Calculated properties

* amorphous InGaZnO4 of low density (5.24 g/cm³), In atom (bonded to 5 O; 2.57 Å from the defect) at interstitial H (charge +1; as a hydroxyl; nearest metals Ga at 2.4 Å, In at 2.6 Å, Zn at 3.2 Å, Zn at 3.4 Å and Ga at 3.8 Å): HSE06 on r2SCAN geometries (remark: such values missed their lab check, which had only other elements; a learned potential made the glass; the structure isn't a minimum in HSE06) quadrupole coupling C_Q of ¹¹⁵In 102 MHz